{"formula": "o-HfO2", "sg": "Pca2_1, No. 29", "case": "complex of a substitutional titanium impurity at the hafnium site and the hydrogen interstitial, charge 0, spin 1/2, about C1 symmetry, nucleus: Hf with 7 O at 2.05 to 2.30 Å, 3.37 Å from the atom with the most spin", "xc": "HSE06 hybrid DFT", "remark": "hardly checked against measurements for such a metal; the electron may be partly the host's own; the isotropic part lacks core polarization", "A_iso(¹⁷⁷Hf) [MHz]": 4.79, "dipolar ¹⁷⁷Hf hyperfine coupling constant T (A∥ = a_iso + 2T) [MHz]": 0.21}
{"formula": "bare wurtzite ZnO(10-10)", "case": "reaction SiCl3* → SiCl2* + Cl* (further dissociation; following Si2Cl6 → SiCl3* + SiCl3*; the grafted Si is bonded to one O of the surface; SiCl3 = trichlorosilyl), 1.34 nm² cell", "xc": "transition-state theory on rev-vdW-DF2//r2SCAN+rVV10", "remark": "not checked against measurements", "decadic logarithm of the kinetic constant for passing over the barrier, k in s⁻¹, at 100 °C": 7.1, "decadic logarithm of the kinetic constant for passing over the barrier, k in s⁻¹, at 200 °C": 8.2, "decadic logarithm of the kinetic constant for passing over the barrier, k in s⁻¹, at 300 °C": 9.0, "decadic logarithm of the kinetic constant for passing over the barrier, k in s⁻¹, at 400 °C": 9.5}
{"formula": "low-cristobalite SiO2 (101) facet carrying trimethylsilyloxy groups at 2.4/nm² and OH at 2.4/nm²", "case": "O atom (in a molecule with no bond to the surface; bonded to C and Si; one of 3 alike) of intact adsorbed Si(nPr)(OMe)3, surface coverage 0.61 nm⁻²", "xc": "r2SCAN on r2SCAN+rVV10 geometries", "remark": "one of several forms of this termination", "ground-state Bader charge of O [e]": -1.39, "Bader charge on O in the core-hole state, including the charge of the hole [e]": -0.79, "increase in the adsorbate's Bader electron population with the core hole (an overestimate of the charge transfer)": 0.07, "highest minus lowest initial-state O 1s core-level shift (CLS) among like atoms [eV]": 0.43}
{"formula": "reaction Ru(tmm)(CO)3* + O* → Ru(CH2C(CH)CH2)(CO)3* + OH* on Ru(10-15) precovered with 8.9 O per nm²", "case": "1.69 nm² cell, tmm: trimethylenemethane", "xc": "rev-vdW-DF2", "remark": "this method missed its lab check on clean surfaces' barriers; the layer has a lower arrangement that the search missed; the barrier may be far too high, as the path may not begin at the reactant's lowest pose; the layer rearranges into a higher form than its reference, and a lower one may exist; the search may have missed a lower arrangement of the layer; the clean surface's cell may differ in width; the clean surface's value is doubtful", "coverage-induced shift of the transition-state energy from its clean-surface value, both relative to the gas phase [eV]": 3.05}
{"formula": "cubic CoSi2", "sg": "Fm-3m, No. 225", "case": "Sb on Si's site near Si on Co's site", "xc": "r2SCAN meta-GGA", "remark": "probably only metastable against splitting into two defects", "distance of the Sb defect from the nearest ideal Si lattice position [Å]": 0.04}
{"formula": "monoclinic ZrO2", "case": "complex of a substitutional chlorine impurity at the oxygen site and an oxygen vacancy, charge +2, spin 1/2, on the O site with 3 Zr at a mean 2.09 Å and the O site with 3 Zr at a mean 2.09 Å, about C1 symmetry, nucleus: Zr with 6 O at 2.03 to 2.28 Å, 3.48 Å from the atom with the most spin", "xc": "HSE06 hybrid DFT", "remark": "hardly checked against measurements for such a metal; much of the isotropic part may be the PAW potential's error; the isotropic part is numerically unsure by about 3 MHz; the orbital term is left out, and may be large; the isotropic part lacks core polarization", "⁹¹Zr principal hyperfine coupling constant of smallest magnitude [MHz]": -39.5, "intermediate-magnitude principal value of the ⁹¹Zr hyperfine tensor [MHz]": -47.1, "largest-magnitude principal value of the ⁹¹Zr hyperfine tensor [MHz]": -76.1}
{"formula": "gas-phase dissociation NbCl5(SMe2) → NbCl5 + Me2S", "xc": "ωB97M-V//ωB97X-D3(BJ)", "remark": "not checked against measurements", "bond cleavage energy at 0 K [eV]": 0.86}
{"formula": "rock-salt MgO", "case": "complex of a substitutional lithium impurity at the magnesium site and a substitutional sodium impurity at the magnesium site, charge -1, spin 1/2, about Cs symmetry, nucleus: Mg with 6 O at 2.03 to 2.14 Å, 2.03 Å from the atom with the most spin", "xc": "PBEsol on HSE06 geometries", "remark": "HSE06, which gave the structure, may spread the hole too far; the isotropic part lacks core polarization", "²⁵Mg isotropic hyperfine coupling constant [MHz]": 2.20, "anisotropic ²⁵Mg hyperfine coupling constant b (A∥ = a + 2b) [MHz]": -0.23}
{"formula": "initially clean Mo(110) with 7.2 S atoms added per nm²", "case": "recoil ejection of MoS from the surface, MoS with its shared ligands kicked outward normal to the surface, its Mo bonded to 10 surface Mo and 1 surface S atoms, its S atoms making 3 bonds to surface Mo, Mo 1.72 Å under the uppermost atom, 0.84 nm², 0 K, one run at 11.58 eV recoil", "xc": "r2SCAN molecular dynamics", "sum of the sphere-projected local magnetic moments on the MoS at 13.98 fs [μ_B]": 0.00, "sum of the sphere-projected local magnetic moments on the MoS at 27.99 fs [μ_B]": 0.00, "sum of the sphere-projected local magnetic moments on the MoS at 43.03 fs [μ_B]": 1.73, "sum of the sphere-projected local magnetic moments on the MoS at 60.42 fs [μ_B]": 2.12, "sum of the sphere-projected local magnetic moments on the MoS at 84.27 fs [μ_B]": 2.83, "sum of the sphere-projected local magnetic moments on the MoS at 108.74 fs [μ_B]": 2.89}
{"formula": "amorphous indium-gallium oxide (2:1 In:Ga)", "case": "O atom (bonded to 1 In and 2 Ga; 3.44 Å from the defect) at an O vacancy holding one H (charge -1; as H on metal; the missing O was bonded to 2 In and 1 Ga; nearest metals Ga at 1.6 Å, In at 1.9 Å, In at 2.4 Å, In at 3.1 Å and Ga at 3.1 Å)", "xc": "r2SCAN meta-GGA", "remark": "not checked against measurements; a learned potential made the glass; metals trap two of the electrons, and in HSE06 such forms are almost never as stable as charge +1; without the cell's charged background, about 0.2 eV higher per unit of positive charge; with the core hole its sign may differ", "O 1s binding energy shift in the initial-state approximation, relative to the O mean in the pristine film [eV]": -0.04, "change in the atom's initial-state O 1s binding energy on introducing the defect [eV]": -0.12}
{"formula": "amorphous indium gallium zinc oxide with an atomic ratio of In:Ga:Zn = 1:2:1", "case": "Ga atom (bonded to 5 O at 1.85 to 2.22 Å), sample 5, generated by quenching, no defect introduced", "xc": "r2SCAN with semicore states", "remark": "such values missed their lab check; a learned potential made the glass", "⁷¹Ga quadrupole coupling C_Q (eQV_zz/h) [MHz]": 17.4}
{"formula": "amorphous indium-gallium oxide (1:5 In:Ga)", "case": "O atom (neighbours Ga at 1.84 Å (which has 4 O), Ga at 1.90 Å (5 O), Ga at 1.98 Å (6 O)), defect-free, melt-quenched sample 1, broadened by 1 eV, energy scale aligned to the experimental peak of ZnO", "xc": "r2SCAN with half a core hole", "remark": "such values missed their lab check; a learned potential made the glass", "O K-edge onset energy (σ = 0.25 Mb) [eV]": 532.61, "centroid energy of the O K-edge absorption spectrum between 528 and 548 eV [eV]": 539.60, "energy of the 1st of 3 peaks in the oxygen K-edge X-ray absorption spectrum [eV]": 535.2, "O K-edge photoabsorption peak location (no. 2 of 3) [eV]": 539.5, "O K-edge XAS peak energy E_peak (3rd of 3) [eV]": 541.8}